First-principles data

crystal  symmetry  case  method  result
WVSeTe₃  P3m1, #156  +2.4% biaxial strain parallel to (0001), zero out-of-plane strain  rev-vdW-DF2  mean distance to the nearest neighbour 2.676 Å; shortest distance from Se to its first shell of neighbours 2.594 Å; longest distance from Se to its first shell of neighbours 2.594 Å
In₃Al₃AsSb₅  Pmm2, #25  +2% biaxial strain parallel to (001), zero out-of-plane strain  DFT-r2SCAN  mean distance to the nearest neighbour 2.717 Å; shortest distance from Sb to its first shell of neighbours 2.710 Å; longest distance from Sb to its first shell of neighbours 2.843 Å
ordered Hf₀.₅Ti₀.₅SnS₄  C2/m, #12  +4.5% shear deformation between [100] and [010]  DFT-r2SCAN  mean distance to the nearest neighbour 2.493 Å; shortest distance from Hf to its first shell of neighbours 2.528 Å; longest distance from Hf to its first shell of neighbours 2.581 Å
PtNi₂  I4/mmm, #139  using the PtCu₂ cell parameters  DFT-PBE  mean distance to the nearest neighbour 2.541 Å; mean distance from the Ni site to its 12 nearest neighbours 2.651 Å
CdI₂  -  atomically thin sheet  DFT-PBEsol  mean distance to the nearest neighbour 2.976 Å; height between the outermost atoms 3.412 Å; lattice constant a 4.224 Å; mean distance from the Cd site to its 6 nearest neighbours 2.976 Å
VO  I4/mmm, #139  +3.6% shear deformation between [110] and [001]  DFT-PBE  mean distance to the nearest neighbour 2.136 Å; shortest distance from V to its first shell of neighbours 2.136 Å; longest distance from V to its first shell of neighbours 2.146 Å
PbGe₃  P3m1, #156  using the SnGe₃ cell parameters  DFT-PBE  mean distance to the nearest neighbour 2.533 Å; mean distance from the Pb site to its 4 nearest neighbours 2.670 Å
ordered GaSb₀.₂₅As₀.₇₅  P-43m, #215  uniaxial [110] strain of +3%, laterally clamped  DFT-PBEsol  mean distance to the nearest neighbour 2.503 Å; shortest distance from Ga to its first shell of neighbours 2.488 Å; longest distance from Ga to its first shell of neighbours 2.622 Å
CoNi₄Si₁₀  I4/m, #87  +2% biaxial strain parallel to (001), zero out-of-plane strain  DFT-r2SCAN  mean distance to the nearest neighbour 2.336 Å; shortest distance from Co to its first shell of neighbours 2.333 Å; longest distance from Co to its first shell of neighbours 2.333 Å
VH₂  I4/mmm, #139  using the CrH₂ cell parameters  DFT-PBE  mean distance to the nearest neighbour 1.794 Å; mean distance from the V site to its 8 nearest neighbours 1.794 Å
MgHgZnTe₃  P3m1, #156  using the CdHgZnTe₃ cell parameters  DFT-PBE  mean distance to the nearest neighbour 2.779 Å; mean distance from the Mg site to its 4 nearest neighbours 2.818 Å
Hf2TiO6  I4/mmm  on the lattice of Hf2ZrO6  DFT-PBEsol  mean distance to the nearest neighbour 2.173 Å; mean distance from the Ti site to its 8 nearest neighbours 2.157 Å
CuNiAl3  P3m1  on the lattice of PtNiAl3  DFT-PBE  mean distance to the nearest neighbour 2.502 Å; mean distance from the Cu site to its 11 nearest neighbours 2.650 Å
L12 MnNi₃  -  -2.25% biaxial strain parallel to (001), zero out-of-plane strain  DFT-PBE  mean distance to the nearest neighbour 2.465 Å; shortest distance from Ni to its first shell of neighbours 2.465 Å; longest distance from Ni to its first shell of neighbours 2.493 Å
TiWCo₂  P4/mmm, #123  using the TiWRu₂ cell parameters  DFT-PBEsol  mean distance to the nearest neighbour 2.616 Å; mean distance from the Co site to its 13 nearest neighbours 2.776 Å
ordered Hf₀.₅Zr₀.₅SSe  Pm, #6  uniaxial [010] strain of +2.4%, laterally clamped  PBE+D3(BJ)  mean distance to the nearest neighbour 2.585 Å; shortest distance from Zr to its first shell of neighbours 2.555 Å; longest distance from Zr to its first shell of neighbours 2.707 Å
MgZnO2  P3m1  +2% biaxial strain in the (10-10) plane, other dimensions held  DFT-PBE  mean distance to the nearest neighbour 2.020 Å; shortest distance from Zn to its first shell of neighbours 2.033 Å; longest distance from Zn to its first shell of neighbours 2.036 Å
ZrO₂  P4₂/nmc, #137  +1.12% shear deformation between [110] and [001]  DFT-PBEsol  mean distance to the nearest neighbour 2.073 Å; shortest distance from O to its first shell of neighbours 2.073 Å; longest distance from O to its first shell of neighbours 2.075 Å
α-cristobalite SiO₂  -  +6.75% shear deformation between [001] and [100]  DFT (LDA)  mean distance to the nearest neighbour 1.611 Å; shortest distance from Si to its first shell of neighbours 1.605 Å; longest distance from Si to its first shell of neighbours 1.625 Å
VS2  -  sheet, -2.4% biaxial strain in its plane  DFT-PBEsol  mean distance to the nearest neighbour 2.317 Å; height between the outermost atoms 3.009 Å; shortest distance from V to its first shell of neighbours 2.317 Å; longest distance from V to its first shell of neighbours 2.317 Å
InS  Pnnm, #58  +1.5% shear deformation between [100] and [001]  DFT-r2SCAN  mean distance to the nearest neighbour 2.525 Å; shortest distance from In to its first shell of neighbours 2.525 Å; longest distance from In to its first shell of neighbours 2.800 Å
Sr₂RuSnO₆  I4/m, #87  uniaxial [001] strain of +1.6%, laterally clamped  DFT-PBE  mean distance to the nearest neighbour 2.145 Å; shortest distance from Ru to its first shell of neighbours 2.012 Å; longest distance from Ru to its first shell of neighbours 2.039 Å
VNiCu  Imm2  +3% uniaxial strain along [001], other dimensions held  DFT-PBEsol  mean distance to the nearest neighbour 2.503 Å; shortest distance from Ni to its first shell of neighbours 2.503 Å; longest distance from Ni to its first shell of neighbours 2.609 Å
InGaZnO₄  R3m, #160  +1.6% biaxial strain parallel to (0001), zero out-of-plane strain  DFT-PBE  mean distance to the nearest neighbour 2.028 Å; shortest distance from Zn to its first shell of neighbours 2.019 Å; longest distance from Zn to its first shell of neighbours 2.046 Å
ordered Sn₀.₅Ge₀.₅  I-4m2, #119  +2.4% biaxial strain parallel to (001), zero out-of-plane strain  DFT-r2SCAN  mean distance to the nearest neighbour 2.664 Å; shortest distance from Ge to its first shell of neighbours 2.591 Å; longest distance from Ge to its first shell of neighbours 2.694 Å
L12 FeNi3  Pm-3m  +2% biaxial strain in the (001) plane, other dimensions held  DFT-PBEsol  mean distance to the nearest neighbour 2.490 Å; shortest distance from Ni to its first shell of neighbours 2.490 Å; longest distance from Ni to its first shell of neighbours 2.515 Å
fluorite-type SnO₂  -  using the ZrO₂ cell parameters  DFT-PBEsol  mean distance to the nearest neighbour 2.194 Å; mean distance from the Sn site to its 8 nearest neighbours 2.194 Å
NbMoTe₄  P-6m2, #187  uniaxial [11-20] strain of -4.5%, laterally clamped  rVV10  mean distance to the nearest neighbour 2.777 Å; shortest distance from Nb to its first shell of neighbours 2.805 Å; longest distance from Nb to its first shell of neighbours 2.827 Å
AlGaHfMoO8  Cm  +2.4% biaxial strain in the (010) plane, other dimensions held  DFT-r2SCAN  mean distance to the nearest neighbour 1.865 Å; shortest distance from Mo to its first shell of neighbours 1.763 Å; longest distance from Mo to its first shell of neighbours 2.235 Å
V2TaMoO8  Cmmm  -2.25% uniaxial strain along [100], other dimensions held  DFT-PBE  mean distance to the nearest neighbour 1.962 Å; shortest distance from Mo to its first shell of neighbours 1.933 Å; longest distance from Mo to its first shell of neighbours 2.027 Å
K₃P  P6₃/mmc, #194  +1.8% shear deformation between [1-100] and [0001]  DFT-PBE  mean distance to the nearest neighbour 3.310 Å; shortest distance from P to its first shell of neighbours 3.300 Å; longest distance from P to its first shell of neighbours 3.765 Å
Zn₆GaBi  R-3m, #166  using the Cd₆GaBi cell parameters  DFT-PBE  mean distance to the nearest neighbour 2.962 Å; mean distance from the Zn site to its first shell of neighbours 3.273 Å